DFT results

Task: estimate the RPBE//rev-vdW-DF2 result for AlH(CH3) adsorbed on Al/Sc-terminated Al3Sc(111) precovered with 5.2 I per nm² (1.16 nm² cell) (remark: the same calculation in rev-vdW-DF2 missed its lab check on clean surfaces; an adsorbed state may be short-lived).
Answer: change in adsorbate binding energy from the clean surface (positive = weakened, negative = strengthened) 0.50 eV